Calculated properties

Task: estimate the DFT-PBEsol result for TiCo6Sn6 [P6/mmm, no. 191].
Answer: cell parameter a 5.230 Å, c-axis length 8.392 Å, D_calc 9.302 g/cm³, average nearest-neighbor distance 2.603 Å and minimum atomic pair distance r_min 2.566 Å

Q: What does DFT (r2SCAN) give for substitutional In (In_Au) in fcc Au (1-in-27 replacement)?
A: The cell parameter a is 4.134 Å, the average of the 12 shortest interatomic distances from the doping site is 2.926 Å and the relative change in volume per atom is 0.803 %.

Q: What does DFT (r2SCAN) give for Ru2ZnO6 [P42/mnm, no. 136]?
A: The cell parameter a is 4.538 Å and the c-axis length is 9.151 Å.

Task: estimate the DFT (r2SCAN) result for MnCO3 [P2/c, no. 13] (remark: not the ground state).
Answer: cell parameter a 3.808 Å, cell length b 4.782 Å and c-axis length 6.082 Å

Q: What does DFT (r2SCAN) give for Mn replacing Cu (Mn_Cu) in IrCuAl6 [P4/mmm, no. 123] (1-in-4 replacement)?
A: The cell parameter a is 3.867 Å, the c-axis length is 7.731 Å, the average of the 12 shortest interatomic distances from the doping site is 2.749 Å and the relative change in volume per atom is -0.232 %.

Q: What does DFT (r2SCAN) give for Zn replacing Co (Zn_Co) (site 1 of 2) in Fe5Co3B8 [Cm, no. 8] (1-in-6 replacement) (remark: doubtful)?
A: The cell parameter a is 10.90 Å, the cell length b is 5.878 Å, the c-axis length is 3.994 Å, the average of the 7 shortest interatomic distances from the doping site is 2.242 Å and the relative change in volume per atom is 1.714 %.

Q: What does DFT (r2SCAN) give for Si replacing Ga (Si_Ga) (site 5 of 5) in ordered Ga0.625Al0.375P0.25As0.75 [Pm, no. 6] (1-in-10 replacement)?
A: The cell parameter a is 6.845 Å, the cell length b is 4.006 Å, the c-axis length is 13.10 Å, the average of the 4 shortest interatomic distances from the doping site is 2.367 Å and the relative change in volume per atom is -0.342 %.

Q: What does DFT (r2SCAN) give for Ti10Ga6C [P-31m, no. 162]?
A: The cell parameter a is 7.583 Å and the c-axis length is 5.291 Å.